crystal	system	method	remark	result
amorphous HfO2 on amorphous InGaZn4O7	Zn vacancy with added H (charge -1; 1.4 Å into the amorphous InGaZn4O7 from the interface; nearest its centre are H at 1.5 Å, O at 2.0 Å and O at 2.0 Å) in a stack	PBEsol on HSE06 geometries	atoms' shifts narrowly missed their lab check; one small model of the interface; includes a wider rearrangement of the stack; the passivant doesn't stay bonded at the defect	initial-state shift in the 4f binding energy of one hafnium atom caused by the defect centered 2.6 Å away 0.21 eV; initial-state shift in the 1s binding energy of one oxygen atom caused by the defect centered 3.1 Å away 0.07 eV; initial-state shift in the 2p binding energy of one zinc atom caused by the defect centered 3.2 Å away 0.43 eV; initial-state shift in the 1s binding energy of one oxygen atom caused by the defect centered 3.5 Å away 0.35 eV; mean initial-state Zn 2p core-electron binding energy shift (ΔCEBE) induced by the defect on 2 atoms lying 3.7 Å from its centre -0.11 eV; initial-state shift in the 1s binding energy of one oxygen atom caused by the defect centered 3.7 Å away -0.76 eV
m-phase HfO2(001) on an amorphous SiO2 layer	regular Si atom (as a self-trapping site) (charge -2; 1.4 Å into the amorphous SiO2 from the interface; nearest its centre are Si at 0.0 Å, O at 1.7 Å and O at 1.7 Å) in a stack	PBEsol on HSE06 geometries	atoms' shifts narrowly missed their lab check; one small model of the interface; atoms move off their sites	initial-state shift in the 4f binding energy of one hafnium atom caused by the defect centered 3.1 Å away -0.70 eV; initial-state shift in the 1s binding energy of one oxygen atom caused by the defect centered 3.3 Å away -0.47 eV; defect-induced ΔEB(O 1s) (initial state, one atom 3.4 Å from the defect center, lower of 2 distinct values there) -0.56 eV; defect-induced ΔEB(O 1s) (initial state, one atom 3.4 Å from the defect center, higher of 2 distinct values there) -0.48 eV; initial-state shift in the 4f binding energy of one hafnium atom caused by the defect centered 3.6 Å away -0.27 eV; initial-state shift in the 2p binding energy of one silicon atom caused by the defect centered 3.6 Å away -0.41 eV